Simulation summary

Task: estimate the HISS result for Li on Zn's site next to N on O's site in InGaZnO4 in P2/m (with its cations ordered, on the O site with 2 Ga + 2 Zn neighbours at a mean 1.99 Å, net spin 1 μB at charge +3 and 2 μB at charge +2, in a metastable form at charge +2) (remark: one charge is never the lowest (negative U); such values missed their lab check).
Answer: relaxation energy (charge +3, from the geometry of charge +2) 1.65 eV, Huang Rhys factor (charge +3, from the geometry of charge +2) 57, effective phonon energy (charge +3, along the +3/+2 configuration coordinate) 26 meV, effective phonon energy (charge +2, along the +3/+2 configuration coordinate) 27 meV and emission width at 0 K (hole capture at charge +2) 0.54 eV

Task: estimate the ωB97M-V/SMD//B3LYP-D4 result for acid hydrolysis of the Si–C bond in the low-k organosilicate cluster model Si(OH)3-CH3 by aqueous H3O⁺ (6 more waters included explicitly, 1 mol dm⁻³ etchant, proceeds dissociatively) (remark: this method missed its lab check; probably too high, as the hydronium must stay beside the bond).
Answer: Gibbs energy of the reactant complex relative to the separated reactants (25 °C) 21.0 kJ/mol, Gibbs energy of the first transition state relative to the separated reactants (Si-C breaks and H transfer, 25 °C) 172.5 kJ/mol, Gibbs energy of the first intermediate relative to the separated reactants (with the bond broken and nothing in its place, 25 °C) 137.8 kJ/mol, Gibbs energy of the second transition state relative to the separated reactants (H transfer, 25 °C) 139.7 kJ/mol, Gibbs energy of the second intermediate relative to the separated reactants (with the bond broken and nothing in its place, 25 °C) 127.2 kJ/mol and Gibbs energy of the product complex relative to the separated reactants (25 °C) -63.5 kJ/mol

Task: estimate the rev-vdW-DF2 result for a bilayer of GaSe-type Ga2SeTe (Te-Ga-Ga-Se from the bottom) on ZrSe2 in AbC CaaC stacking (stacking listed bottom to top, anions in uppercase, layers strained to a common in-plane lattice constant) (remark: not checked against measurements; rough, as the gap is nearly or fully closed).
Answer: electrostatic potential step (vacuum above minus below) 14.6 mV

Task: estimate the r2SCAN+rVV10 result for an F atom (bonded to Si of the surface; F-surface Si 1.61 Å) of reacted ClF3 (split into Cl (on Ge) and 3 × F (on Si)) on clean Si0.5Ge0.5(100)-p(2×2) with buckled dimers (θ = 0.82 nm⁻²) (remark: one random arrangement of the alloy; other products may be lower).
Answer: height above the adsorbate-free surface's top heavy atom 1.0 Å

Q: What does DLPNO-CCSD(T)/CBS//B3LYP-D4 plus ωB97M-V/SMD solvation give for aqueous-phase Ge–H bond breaking induced by NH2O⁻ in the GeH2(SiH3)–H cluster representing SiGe (microsolvated by 3 extra waters, 1 mol/L etchant, associative route) (remark: this method missed its lab check; ωB97M-V's barriers for Ge and SiGe are far above those from measured etch rates)?
A: The Gibbs energy barrier at 25 °C (largest rise from the reactants or any minimum reached first) is 137.0 kJ/mol and the log10 of the Eyring rate per bond in s⁻¹ (25 °C, 1 mol/L of etchant) is -11.2.

Task: estimate the rev-vdW-DF2 result for an ordered monolayer of the alkyne C6H10 (R-C≡CH → RCC* + ½ H2, R = butyl) on clean Au(111) single-crystal surface (surface density 4.58 molecules per nm², 1 in each cell) (remark: this kind of calculation missed its lab check; such tilts were far too large; without the herringbone reconstruction).
Answer: tilt of the tails from the surface normal 45 degrees

Q: What does transition-state theory on r2SCAN+rVV10 with PBEsol's prefactor give for Hf/Ru(10-10) (single adatom) (remark: this method missed its lab check on barriers; the slab's magnetism may be an artefact; only a scale, as the barrier is under 3 kT)?
A: The rate per path of hopping in the easiest direction (250 °C) is 1.9e+11 s⁻¹ and the rate per path of hopping in the easiest direction (400 °C) is 3e+11 s⁻¹.

Q: What does rev-vdW-DF2 give for the band of the bend of CH bonded to two C and Ru (the 5th highest in wavenumber of 6 such; 2 modes per cell) at the reacting site after the step Si-H* + RuCp2 → Si-Ru(C5H5)* + CpH on Si(100)-(2×1), with one H on each dimer atom (1.2 nm² cell) (remark: not checked against measurements; the product may have lower forms)?
A: The infrared intensity (per cell, field normal to the surface) is 0.0 km/mol.

Task: estimate the HSE06//r2SCAN+rVV10 result for initially bare (10-10)-oriented GaN after a surface uptake of 9.1 × 10¹⁴ HBr/cm² (periodic surface cell, 0.99 nm² in area) (remark: a rebuilt layer, which a real surface needn't reach).
Answer: highest occupied level of the slab's upper half (relative to vacuum) -7.58 eV and lowest unoccupied level of the slab's upper half (relative to vacuum) -4.02 eV

Task: estimate the G0W0@ωB97X-D3(BJ)//ωB97X-D3(BJ) result for gaseous SeO (name: selenium monoxide) (remark: not checked against measurements).
Answer: binding energy of occupied level 1 (counted from the highest, with levels of like energy grouped) 10.1 eV, binding energy of occupied level 2 (counted from the highest, with levels of like energy grouped) 12.6 eV, binding energy of occupied level 3 (counted from the highest, with levels of like energy grouped) 13.9 eV, binding energy of occupied level 4 (counted from the highest, with levels of like energy grouped) 14.5 eV, binding energy of occupied level 5 (counted from the highest, with levels of like energy grouped) 14.8 eV and binding energy of occupied level 6 (counted from the highest, with levels of like energy grouped) 20.1 eV

Task: estimate the ωB97M-V/SMD//B3LYP-D4 result for F⁻-induced Si–C bond scission in Si(OH)3–CH3 (low-k SiCOH cluster model) in aqueous solution (microsolvated by 2 extra waters, 1 mol/L etchant, associative route) (remark: this method missed its lab check).
Answer: gas-phase electronic part of the Gibbs energy barrier at 25 °C -6.3 kJ/mol, continuum solvation part of the Gibbs energy barrier at 25 °C 100.5 kJ/mol, zero-point part of the Gibbs energy barrier at 25 °C -0.2 kJ/mol, thermal enthalpy part of the Gibbs energy barrier at 25 °C -1.5 kJ/mol and entropic (-TΔS) part of the Gibbs energy barrier at 25 °C 52.2 kJ/mol

Q: What does LC-ωPBE-D3(BJ)/SMD//B3LYP-D4 give for the aqueous cleavage of the Ga-N bond of Ga(OH)F(H2O)-NHGa(OH)2(H2O) (a cluster model of GaN) by F⁻ (3 further explicit waters, etchant at 1 mol/L, a path on which the metal first binds the new group) (remark: this method missed its lab check; the metal has fewer neighbors than in many solids, so may react far more easily than its film; the metal may hold too few waters; ωB97M-V's barriers on metals are below measured ones; forms with a further bridge, which can be much lower, were left out)?
A: The Gibbs energy barrier at 25 °C (largest rise from the reactants or any minimum reached first) is 56.4 kJ/mol and the log10 of the Eyring rate per bond in s⁻¹ (25 °C, 1 mol/L of etchant) is 2.9.